Calculated properties

Calculations on interstitial H at the interfaces of Si3N4 on both polar surfaces of Al0.25Ga0.75N (2.0 Å into the amorphous Si3N4 from interface 2, the N face, (000-1), of Al0.25Ga0.75N against Si3N4, bonded to 1 N at charge +1, bonded to 1 N at charge -1) with HSE06 (remark: one site in one model; the defect moves or rebonds away from this site) yield a spin-only total magnetic moment of the supercell, charge state +1 of 0.00 μB, a closest-neighbor bond length of the H atom, to N, charge state +1 of 1.028 angstrom and an IAO atomic charge of H for the defect in charge state +1 of 0.32 e.

With r²SCAN ΔSCF on HSE06 geometries, we obtain for a Si atom (bonded to 1 H at 1.67 Å and 4 Si at 2.35 to 2.53 Å; bonded to the added H; 8.4 Å into the Si from the interface) at interstitial H (charge -1; 7.4 Å into the Si from the interface) in a stack of Al2O3 on Si(001) (remark: atoms' shifts narrowly missed their lab check; one small model of the interface; the frozen core made Si's shifts 12% too large in test molecules) a ΔEB(Si 2p) referenced to the mean EB inside the Si without the defect of -0.45 eV.

Calculations on Au at the coincidence interface of Cu(111) with Ta-terminated trigonal Ta2N(0001) (most stable site, one solute atom per 0.72 nm², matched at 13:9 surface cells, rotated by 13.9°, Ta2N strained by -1.2% and -1.2%) with r²SCAN (remark: an idealized interface, with no sites tried inside the Ta2N) yield a closest Au-Cu separation at the solute atom of 2.59 angstrom, an Au solute charge from Bader analysis of -0.59 e and an atomic volume of the Au solute (Voronoi) of 12.7 Å3.

With rev-vdW-DF2, we obtain for cleavage of SiH2Cl2* into SiH2Cl* + Cl* on a TaSi2(10-12) slab terminated by Si and pre-covered by 7.9 CH3 per nm² (simulation cell of 1.53 nm² in the surface plane) (remark: this method missed its lab check on clean surfaces' barriers; the layer has a lower arrangement that the search missed; the surface itself rearranges; the layer rearranges into a higher form than its reference, and a lower one may exist; the barrier may be far too high, as the top wasn't joined to the reactant; no saddle, as the path falls straight to the products; further bonds break past the saddle) an apparent barrier along the proposed path, referenced to the gas-phase reactant of 1.80 eV.

With r²SCAN molecular dynamics, we obtain for one impact of a neutral 50 eV Ar atom on a-Si3N4 with F and NH (rearranged structure) (incident at 75° from the normal, on a line that passes 0.80 Å from H 0.7 Å above the top and 1.53 Å from N at the top, slab at 0 K, depths below the host's highest atom, negative above it) (remark: one trajectory, not a mean; a learned potential made the glass) a projectile depth at 0.8 fs of -2.16 angstrom, a projectile depth at 5 fs of -1.99 angstrom, a projectile depth at 9.2 fs of -1.83 angstrom, a projectile depth at 13.5 fs of -1.67 angstrom, a projectile depth at 18.2 fs of -1.54 angstrom and a projectile depth at 22.9 fs of -1.49 angstrom.

With HISS, we obtain for interstitial Ga in zinc-blende GaP in F-43m (net spin 1 μB at charge 0 and 0 μB at charge -1) (remark: one charge is never the lowest (negative U); such values missed their lab check) a lattice relaxation energy in charge state 0, starting from the relaxed structure of charge state -1 of 0.26 eV, a Huang-Rhys parameter for charge state 0, from the relaxed geometry of charge state -1 of 18, an effective phonon energy ħΩ in charge state 0, along the 0/-1 configuration coordinate of 13 meV, a lattice relaxation energy in charge state -1, starting from the relaxed structure of charge state 0 of 0.35 eV, a Huang-Rhys parameter for charge state -1, from the relaxed geometry of charge state 0 of 20 and an effective phonon energy ħΩ in charge state -1, along the 0/-1 configuration coordinate of 17 meV.

Calculations on the reaction CH2CC* → CH2* + C2* on Si/Ti-terminated Ti5Si3(0001) with r²SCAN+rVV10//rev-vdW-DF2 (remark: not checked against measurements; run without spin, with rev-vdW-DF2's change with spin added; the program warned about an electronic state; an adsorbed atom has sunk below the surface) yield a ΔE of reaction with adsorbates at infinite separation of -1.81 eV.

With PBEsol (partly with r²SCAN force constants) + T-matrix and Boltzmann transport, we obtain for the W_Ga defect in α-Ga2O3 in R-3c, no. 167 (defects of charge +3 at 1×10²⁰ cm⁻³, no scattering by free electrons or holes, mean over crystal directions) (remark: the same calculation in r2SCAN missed its lab check on dopants that give free carriers) a lattice thermal conductivity at 300 K with defect scattering from the mass difference only of 13.2 W m-1 K-1.

With DD-RSH-CAM, we obtain for P on Mg's site in MgZn7Se8 in F-43m (an ordered alloy) a maximum stable charge state of 3 e and a lowest stable net charge of -1 e.

Calculations on EtOH adsorbed on bare 4H-SiC(11-20) (0.93 intact molecules per nm²) with r²SCAN+rVV10 (remark: at best metastable, as a reacted form is lower in r2SCAN+rVV10) yield a surface distortion energy of 0.29 eV, an adsorbate strain energy (distortion/interaction analysis) of 0.18 eV, an interaction energy of the deformed adsorbate and surface of -2.32 eV and a nonlocal dispersion component of E_ads of -0.27 eV.

Calculations on gaseous Nb(NtBu)(NEt2)2 (name: (tert-butylimido)bis(diethylamido)niobium) with G0W0@ωB97X-D3(BJ)//ωB97X-D3(BJ) (remark: not checked against measurements) yield an EB of occupied level 25 (numbered from the HOMO, degenerate levels grouped) of 20.6 eV, an EB of occupied level 26 (numbered from the HOMO, degenerate levels grouped) of 21.9 eV, an EB of occupied level 27 (numbered from the HOMO, degenerate levels grouped) of 22.0 eV, an EB of occupied level 28 (numbered from the HOMO, degenerate levels grouped) of 22.7 eV, an EB of occupied level 29 (numbered from the HOMO, degenerate levels grouped) of 24.2 eV and an EB of occupied level 30 (numbered from the HOMO, degenerate levels grouped) of 25.9 eV.

Calculations on an O atom (bonded to 1 In and 2 Ga; 3.83 Å from the defect) at interstitial H (charge -1; as a hydroxyl; nearest metals Ga at 2.5 Å, Ga at 2.6 Å, In at 2.6 Å, Ga at 2.8 Å and In at 2.8 Å) in In-Ga-O in the amorphous phase (In:Ga at. ratio 1:2) with r²SCAN (remark: such values missed their lab check; a learned potential made the glass; metals trap two of the electrons, and in HSE06 such forms are almost never as stable as charge +1; includes a lasting rearrangement of the glass) yield a ¹⁷O quadrupolar coupling constant C_Q of 5.37 MHz and a η (EFG) of 0.15.

With r²SCAN, we obtain for a Be_Ga-F_N pair in GaN (net charge +1 e) a Ga Bader charge averaged over 2 atoms located 3.9 Å from the center of the defect of 1.60 e, a Bader charge of one N atom 4.1 Å from the defect center of -1.61 e and a Bader charge of one N atom 4.2 Å from the defect center of -1.61 e.

With r²SCAN on HSE06 geometries, we obtain for La on Zr's site next to interstitial H in HfZrO4 in Pc (polar orthorhombic phase, Hf and Zr in alternate (001) planes, charge +1, spin 1/2, about C1 symmetry, nucleus: O with 1 O at 2.07 Å, 2 Hf at 2.19 to 2.34 Å and 2 Zr at 2.22 to 2.26 Å, 2.07 Å from the atom with the most spin) (remark: a lower, rearranged state exists; in a test radical the isotropic part was over 25% off the all-electron value) an a_iso(¹⁷O) of -88.3 MHz and a ¹⁷O anisotropic HFCC A_aniso (A∥ = A_iso + 2A_aniso) of -63.3 MHz.

Calculations on N_O near the a-Al2O3/a-InGa3Zn2O8 interface (site in the amorphous Al2O3 film, 1.2 Å off interface 1, bonds to 2 aluminum and 1 gallium) with TASK (remark: one site in one model; not converged with the cell's size; the same calculation in HSE06 missed its lab check) yield an effective correlation energy U for defect charge q = +1 of 0.08 eV and an effective correlation energy U for defect charge q = 0 of 0.37 eV.

With LC-ωPBE-D3(BJ)/SMD//B3LYP-D4, we obtain for hydrolytic cleavage of the germanium–silicon bond of the SiGe model compound Ge(SiH3)3-SiH3 facilitated by aqueous H3PO4 (3 additional explicit water molecules, 1 M etchant, direct pathway without adduct formation) (remark: this method missed its lab check; the change with temperature is unreliable; ωB97M-V's barriers for Ge and SiGe are far above those from measured etch rates) a common logarithm of the transition-state theory (TST) rate per bond per second in 1 molar etchant at 80 °C of -18.2 and a common logarithm of the transition-state theory (TST) rate per bond per second in 1 molar etchant at 160 °C of -14.0.

With transition-state theory on rev-vdW-DF2//r²SCAN+rVV10, we obtain for the reaction SiHCl3(g) → SiHCl2* + Cl* (dissociative adsorption) at two top atoms that face each other across a trough (bare Si and bare Si) on Si(110) surface with its remaining dangling bonds terminated by H (1.25 nm² slab cell) (remark: r2SCAN+rVV10 missed its lab check on barriers) a log₁₀ of the first-order rate constant for reaction from the adsorbed state, in s⁻¹, at 800 °C of 11.3.

Calculations on heavily doped AlP (F-43m) with 1.56% substitution of P by Se ([Se] = 3.8×10²⁰ cm⁻³) (neutral dopants arranged periodically, fixed undoped r2SCAN cell, without spin-orbit interaction) with LAK on r²SCAN geometries (remark: not checked against measurements) yield a band velocity at the Fermi surface normalized to the undoped band's (corrected for the dopant array's band folding) of 1.01, a spectral weight of the unfolded band at the Fermi surface of 94 %, a Se-projected weight of the band at EF of 1.8 % and a host band weight on the substitution site before doping (at the Fermi surface) of 0.7 %.

Calculations on the reaction Ag(TMEDA)* + Cl* → Ag vacancy + AgCl(TMEDA)(g) (TMEDA = tetramethylethylenediamine) at a top Ag atom (originally bonded to 4 Cl) on AgCl(100) slab (lateral cell area of 1.81 nm²) with HSE06-D3(BJ)//r²SCAN+rVV10 (remark: not checked against measurements; the whole slab distorted, so it may not be the real surface) yield a desorption energy of the etching product of 2.68 eV.

Calculations on F2 adsorbed on aminated monoclinic HfO2(001), with 3.8 bridging NH2 and 3.8 bridging OH per nm² (coverage 0.95 per nm², intact) with r²SCAN+rVV10 (remark: not checked against measurements; the surface is metastable, as it has a lower form; at best metastable, as a reacted form is lower in r2SCAN+rVV10) yield an adsorption energy, negative when adsorption is favourable of -0.40 eV.

Calculations on an O atom (bonded to 1 In, 1 Ga and 1 Zn at 1.89 to 2.09 Å) in amorphous oxide with a metal composition of In:Ga:Zn = 3:1:1 (undefected host, quenched structure no. 6) with HSE06 on r²SCAN geometries (remark: such values missed their lab check; a learned potential made the glass) yield a ¹⁷O quadrupolar coupling constant C_Q of 5.04 MHz.

With r²SCAN+rVV10, we obtain for the etch step *Y + *OH + HCl(g) + H2O(g) → *Y-Cl + H2O(g) + H2O(g) (HCl turning OH into H2O, with H2O as the proton's relay) on hydroxylated bixbyite Y2O3(111), with 3.1 bridging OH per nm² (lateral cell area of 1.94 nm²) a Bader charge on the reacting Cl atom in the transition state of -0.60 e.

Calculations on the Tc_Ti defect in tetragonal TiSrO3 (charge +1, spin 1, about C1 symmetry, nucleus: Ti with 6 O at 1.89 to 2.01 Å, 3.91 Å from the atom with the most spin) with HSE06 (remark: some of the distortion may be the host's own) yield a Voronoi spin population of the atom of 0.012 electrons and a d-projected spin magnetization within the atom's PAW sphere of 0.012 electrons.

With rev-vdW-DF2, we obtain for adsorbed CpHf(NMe2)3 on an adsorbate-free Ni(111) surface (1.20 intact molecules per nm²) (remark: the same calculation in r2SCAN+rVV10 missed its lab check; partly dissociated, with a bond stretched by over 18%) an adsorption energy, negative when adsorption is favourable of -2.55 eV.

With r²SCAN, we obtain for Al diffusion along the Σ13 (510)[001] symmetric tilt grain boundary in fcc Cu (remark: this method missed its lab check) a relative energy of substitutional Al, referenced to the most stable Al state there of 0.00 eV, an energy of the Al–vacancy complex on Cu sites above the most stable Al configuration there of 0.31 eV and an interstitial or interstitialcy Al defect energy, with the most stable Al state there as zero of 0.23 eV.

Calculations on the reaction Ru(C6H6)(chd)* → Ru(chd)* + C6H6* on Ru(10-15) (chd: 1,3-cyclohexadiene) with harmonic transition-state theory on RPBE//rev-vdW-DF2 (remark: an adsorbate's ring lies on the surface, and has nearly left its metal; no saddle, as the path falls straight to the products) yield a log10(kf/s⁻¹) at 200 °C of 13.0, a log10(kf/s⁻¹) at 300 °C of 13.1 and a log10(kf/s⁻¹) at 400 °C of 13.1.

Calculations on an isolated slab with 6 metal-atom layers built from bulk ferroelectric Pca21 ZrO2 in the (001) orientation (c as the polar axis, (1×2) cell, adsorbates: 2 OH⁻ (positive face) and 2 H⁺ (negative face), defects per 53 Å² cell: 2 Lu_Zr and 1 V_O, dopant site: outermost cation layer at the negative polar face) with one-shot HSE06 on r²SCAN+rVV10 orbitals and geometries (remark: not checked against measurements; sensitive to the arrangement of H; the k-mesh can miss a band edge; 4f levels left out) yield an ionization energy at the positive polar face of 7.19 eV, an ionization energy of the negative polar surface of 7.10 eV, an electron affinity χ of the positively poled surface of 2.23 eV, an electron affinity (negative polarization face) of 2.14 eV and a computed electronic band gap (counting any surface states) of 4.96 eV.

Calculations on Zn-Zr co-doped wurtzite AlN with 8.33% Zn and 8.33% Zr on the cation sites ((0001) film, -2% biaxial strain, Al40Zn4Zr4N48 SQS cell, homogeneous polarization switching via the h-BN-like structure) with HSE06 on r²SCAN+rVV10 geometries yield a computed electronic band gap (at the transition state) of 2.99 eV.

Calculations on interstitial H (charge +1; 1.4 Å into the Si0.75Ge0.25 from the interface; nearest its centre are H at 0.0 Å, Si at 1.6 Å and Si at 1.7 Å) in a stack of SiO2 on strained Si0.75Ge0.25(110) lattice-matched in plane to Si with PBEsol on HSE06 geometries (remark: atoms' shifts narrowly missed their lab check; one small model of the interface) yield a defect-induced initial-state Si 2p core-level shift for one atom 3.3 Å from the defect center of 0.38 eV, a defect-induced initial-state O 1s core-level shift for one atom 3.8 Å from the defect center of 0.30 eV, a defect-induced initial-state O 1s core-level shift for one atom 3.9 Å from the defect center of 0.29 eV, a change in Si 2p binding energy on introducing the defect (initial-state model, 2-atom average at 3.9 Å from the defect centre) of 0.33 eV, a change in Si 2p binding energy on introducing the defect (initial-state model, 2-atom average at 4.0 Å from the defect centre) of 0.33 eV and a defect-induced initial-state O 1s core-level shift for one atom 4.1 Å from the defect center of 0.27 eV.

Calculations on the reaction Cu(P(CH3)3)(acac)* → Cu(acac)* + P(CH3)3* on Al-terminated θ-CuAl2(001) precovered with 15.9 Al per nm² (1.83 nm² cell, acac: acetylacetonate) with harmonic transition-state theory on r²SCAN+rVV10//rev-vdW-DF2 (remark: the same calculation in rev-vdW-DF2 missed its lab check on clean surfaces' barriers; an adsorbed state may be short-lived; may be too fast, as any rise to the separated fragments isn't counted) yield a log10(kf/s⁻¹) at 200 °C of 8.4, a log10(kf/s⁻¹) at 300 °C of 9.5 and a log10(kf/s⁻¹) at 400 °C of 10.2.

With ωB97M-V with measured sublimation enthalpies and rev-vdW-DF2's formation energy of the solid, we obtain for the reaction Co(iPr-dad)2(g) + 8 SiH2Cl2(g) → CoSi2(s) + 6 SiCl2(g) + 6 C2H2(g) + 4 HCN(g) + 14 H2(g) + 4 HCl(g) (iPr-dad: 1,4-diisopropyl-1,4-diazabutadiene) (remark: this method missed its lab check) a ΔH_298K for the reaction of 30.90 eV.

With binary-encounter-Bethe (BEB) theory on G0W0 levels//ωB97X-D3(BJ), we obtain for gaseous TeMe(NEt2) (name: (diethylamido)(methyl)tellurium) (remark: not checked against measurements) an electron-impact total ionization cross section (TICS) at 8 eV of 0.124 Å², an electron-impact total ionization cross section (TICS) at 10 eV of 1.12 Å², an electron-impact total ionization cross section (TICS) at 12 eV of 2.34 Å², an electron-impact total ionization cross section (TICS) at 15 eV of 5.05 Å², an electron-impact total ionization cross section (TICS) at 20 eV of 10.4 Å² and an electron-impact total ionization cross section (TICS) at 30 eV of 17.6 Å².